First-principles data

We ran HSE06 on orthorhombic PbCd2S3 (space group Imm2, orthorhombic) and found that its theoretical E_g^dir is 2.612 eV. When Ga5AlP5Sb (space group P3m1) is calculated with PBE, the theoretical band-gap energy is 0.0 eV.